crystal & symmetry & system & theory & remark & result \\
\hline
LaPdGe2Sn & I4mm, No. 107 & - & PET-OMat-S (machine-learned potential) & - & lowest optical phonon at the zone centre (negative if imaginary) 53.22 cm⁻¹ \\
Ta2Pd & P4/nmm & +2.25% shear strain between [001] and [100] & EAM (force field) & - & lowest optical phonon at the zone centre (negative if imaginary) 71.58 cm⁻¹ \\
VCo2 & Immm & - & MACE-MPA-0 (machine-learned potential) & - & lowest optical phonon at the zone centre (negative if imaginary) 122.5 cm⁻¹ \\
ScInS2 & P63/mmc, No. 194 & -4.5% biaxial strain in the (0001) plane, other dimensions held & PET-OMAD-S (machine-learned potential) & - & lowest optical phonon at the zone centre (negative if imaginary) 44.34 cm⁻¹ \\
Sc8S5O7 & C2, No. 5 & - & MACE-MPA-0 (machine-learned potential) & - & lowest optical phonon at the zone centre (negative if imaginary) -105.1 cm⁻¹ \\
alpha-tin selenide & Pnma, No. 62 & -0.8% uniaxial strain along [100] & r2SCAN+rVV10 & - & lowest optical phonon at the zone centre (negative if imaginary) 35.25 cm⁻¹ \\
ZrPtSn & F-43m & -3% uniaxial strain along [001] & GGA-PBEsol & - & lowest optical phonon at the zone centre (negative if imaginary) 169.4 cm⁻¹ \\
A15 V3Ga & Pm-3n & +3% biaxial strain in the (001) plane & PET-MAD-S 1.6 (machine-learned potential) & - & lowest optical phonon at the zone centre (negative if imaginary) 97.47 cm⁻¹ \\
B5PAs3Sb & R3m & - & GGA-PBEsol & - & lowest optical phonon at the zone centre (negative if imaginary) 82.41 cm⁻¹; mean electronic relative permittivity 10.17; long-wavelength refractive index (mean over directions) 3.189 \\
Ba3ZrSn2O9 & P-3m1, No. 164 & - & PET-MAD-S 1.6 (machine-learned potential) & - & lowest optical phonon at the zone centre (negative if imaginary) 102.7 cm⁻¹; mean lattice thermal conductivity at 300 K 8.411 W/(m K); lattice thermal conductivity across the c axis at 300 K 8.376 W/(m K); lattice thermal conductivity along the c axis at 300 K 8.480 W/(m K); mean lattice thermal conductivity at 300 K with a single isotope of each element 8.490 W/(m K) \\
Y4ZnAl3 & P4/mmm, No. 123 & - & GGA-PBEsol & - & lowest optical phonon at the zone centre (negative if imaginary) 59.42 cm⁻¹; resistivity from phonons at 300 K (in the basal plane) 24.47 μΩ cm; resistivity from phonons at 300 K (along c) 26.25 μΩ cm; electron-phonon coupling constant λ 0.227; electrons' mean free path at 300 K 8.952 nm \\
Al2S2BrI & Pmm2, No. 25 & - & r2SCAN+D3(BJ) & - & lowest optical phonon at the zone centre (negative if imaginary) 68.76 cm⁻¹ \\
cinnabar-type cadmium telluride & P3121, No. 152 & -0.5% uniaxial strain along [1-100] & PET-MAD-S 1.6+D3(BJ) (machine-learned potential) & - & lowest optical phonon at the zone centre (negative if imaginary) 22.71 cm⁻¹ \\
Zr2InSn & P4/mmm, No. 123 & - & GGA-PBEsol & - & lowest optical phonon at the zone centre (negative if imaginary) 89.51 cm⁻¹; resistivity from phonons at 300 K (in the basal plane) 14.60 μΩ cm; resistivity from phonons at 300 K (along c) 37.43 μΩ cm; electron-phonon coupling constant λ 0.394; electrons' mean free path at 300 K 7.358 nm \\
MgNi2Ga & P4/mmm & on the lattice of MgPd2Ga & HISS & doubtful: it relaxed to a cell whose proportions differ from the given one's by over 8% & lowest optical phonon at the zone centre (negative if imaginary) 68.16 cm⁻¹ \\
MgHg4Se5 & I-4m2, No. 119 & - & r²SCAN & - & lowest optical phonon at the zone centre (negative if imaginary) 14.51 cm⁻¹ \\
SrGaH5 & F-43m, No. 216 & - & r²SCAN & - & lowest optical phonon at the zone centre (negative if imaginary) 89.66 cm⁻¹ \\
Ge7SSe5Te & R3m, No. 160 & - & r²SCAN & doubtful: it relaxed to a cell whose proportions differ from the given one's by over 8% & lowest optical phonon at the zone centre (negative if imaginary) 26.86 cm⁻¹; mean lattice thermal conductivity at 300 K 1.556 W/(m K); lattice thermal conductivity across the c axis at 300 K 1.965 W/(m K); lattice thermal conductivity along the c axis at 300 K 0.738 W/(m K); mean lattice thermal conductivity at 300 K with a single isotope of each element 1.571 W/(m K) \\
BaIrRhP2 & I-4m2, No. 119 & - & HSE & - & lowest optical phonon at the zone centre (negative if imaginary) 77.55 cm⁻¹ \\
Co2P2O7 & C2/m & - & r²SCAN & - & lowest optical phonon at the zone centre (negative if imaginary) 86.04 cm⁻¹ \\
Zn2PdNi & P4/mmm, No. 123 & - & HSE & - & lowest optical phonon at the zone centre (negative if imaginary) 117.8 cm⁻¹ \\
CrNi2 & P63/mmc, No. 194 & on the lattice of CrRh2 & r²SCAN & doubtful & lowest optical phonon at the zone centre (negative if imaginary) -112.1 cm⁻¹ \\
CsGdO2 & P63/mmc, No. 194 & - & GGA-PBEsol & - & lowest optical phonon at the zone centre (negative if imaginary) 34.61 cm⁻¹ \\
Ti3S4Se2 & P3m1, No. 156 & - & r2SCAN+rVV10 & - & lowest optical phonon at the zone centre (negative if imaginary) 27.06 cm⁻¹ \\